DFT results

crystal & space group & case & theory & remark & result \\
\hline
tetragonal Ti4Rh3Co & P4/mmm & - & r2SCAN+rVV10 & doubtful & electron spin polarization in an energy window around EF 11.03 % \\
orthorhombic BaCu3O4 & Cmmm & Au_Cu center (site 2 of 2), sublattice concentration 1/12 & GGA-PBEsol & - & electron spin polarization in an energy window around EF 0.67 %; largest local magnetic moment (spin contribution) 0.303 μB \\
CoNi3Cu2 & - & (0001)-oriented film, ~12 Å thick, outermost Ni replaced by Ru & r²SCAN & - & electron spin polarization in an energy window around EF -48.52 %; largest local magnetic moment (spin contribution) 2.045 μB \\
orthorhombic Mn6Co5Ni(001) slab & Immm & 6.0 Å thick layer & BEEF-vdW & doubtful & electron spin polarization in an energy window around EF -18.40 % \\
tetragonal HfMnPd14 & P4/mmm & neutral Vac_Pd center (site 1 of 5), 32-atom supercell & GGA-PBEsol & - & electron spin polarization in an energy window around EF -0.82 %; net magnetic moment of the simulation cell (spin only) 9.733 μB; largest local magnetic moment (spin contribution) 3.952 μB \\
hexagonal CoCu2(11-20) slab & P-6m2 & 7.4 Å thick layer & HSEsol & doubtful & electron spin polarization in an energy window around EF -3.30 % \\
CaFe2BiO6 & R3 & - & r²SCAN & doubtful & electron spin polarization in an energy window around EF 26.02 % \\
tetragonal CuO & P42/mmc & Mn_Cu center, sublattice concentration 1/16 & r²SCAN & - & electron spin polarization in an energy window around EF 11.91 %; net magnetic moment of the simulation cell (spin only) 3.102 μB; largest local magnetic moment (spin contribution) 3.239 μB \\
monoclinic NdP5(001) slab & P21/m & 10.4 Å thick layer & N12 & - & electron spin polarization in an energy window around EF 63.99 %; largest local magnetic moment (spin contribution) 3.211 μB \\
tetragonal SrCoZnP(101) slab & P4/nmm & 3.5 Å thick layer & r²SCAN & - & electron spin polarization in an energy window around EF -39.81 %; largest local magnetic moment (spin contribution) 0.600 μB \\
monoclinic Sr2IrGaO6 & C2/m & neutral O_i center, 30-atom supercell & GGA-PBEsol & doubtful & electron spin polarization in an energy window around EF -10.59 % \\
tetragonal Ir2Ni3Pt9Ag2 & I4/mmm & - & r²SCAN & - & electron spin polarization in an energy window around EF -22.76 %; largest local magnetic moment (spin contribution) 0.979 μB \\
L10 FeNi(110) slab & - & 10.5 Å thick layer & vdW-DF & doubtful & electron spin polarization in an energy window around EF -56.38 % \\
cubic ZrCoNiSn & F-43m & Pd_Co center, sublattice concentration 1/8 & r²SCAN & - & electron spin polarization in an energy window around EF -49.54 %; net magnetic moment of the simulation cell (spin only) 12.35 μB; largest local magnetic moment (spin contribution) 1.573 μB \\
tetragonal MgY2MnB & P4/mmm & - & GGA-PBEsol & - & electron spin polarization in an energy window around EF -37.55 %; modulus of rigidity (Hill average) 46.56 GPa; Young's modulus E in the Hill approximation 114.2 GPa; C11 175.3 GPa; C12 6.42 GPa; C13 22.96 GPa \\
cubic Mg7TiH16 & Fm-3m & neutral Vac_Mg center (site 2 of 2), 24-atom supercell & GGA-PBEsol & doubtful & electron spin polarization in an energy window around EF 42.04 % \\
Cu & Fm-3m & Cr substituting for Cu, 1 in 27 & GGA-PBEsol & doubtful & electron spin polarization in an energy window around EF -0.38 % \\
CrTiWN3 & P3m1 & Ni substituting for Cr, 1 in 4 & EV93 & doubtful: the result may owe much to the strain of another method's geometry & electron spin polarization in an energy window around EF 27.98 %; net magnetic moment of the simulation cell (spin only) 6.122 μB; largest local magnetic moment (spin contribution) 1.997 μB \\
CoAu2In2 & P3m1 & Li substituting for Au (11-fold site), 1 in 12 & HSEsol & doubtful & electron spin polarization in an energy window around EF -16.74 %; net magnetic moment of the simulation cell (spin only) 11.63 μB \\
monoclinic EuLaI4 & C2/c & - & GGA-PBEsol & - & electron spin polarization in an energy window around EF 15.62 %; largest local magnetic moment (spin contribution) 6.954 μB \\
tetragonal NiAl2O4 & I41/amd & Zn_Ni center, sublattice concentration 1/4 & mBEEF & - & electron spin polarization in an energy window around EF -100 %; net magnetic moment of the simulation cell (spin only) 6 μB \\
cubic MnPd2Sn(110) slab & Fm-3m & 8.9 Å thick layer & HSE & doubtful & electron spin polarization in an energy window around EF -2.28 % \\
Heusler FeCo2Ge & Fm-3m & - & mBEEF & doubtful & electron spin polarization in an energy window around EF -3.92 % \\
rhombohedral Ru3Co5Si8 & R3 & Ir_Co center (next to 7 Si), sublattice concentration 1/10 & r²SCAN & - & electron spin polarization in an energy window around EF -33.38 %; net magnetic moment of the simulation cell (spin only) 6.049 μB; largest local magnetic moment (spin contribution) 0.969 μB \\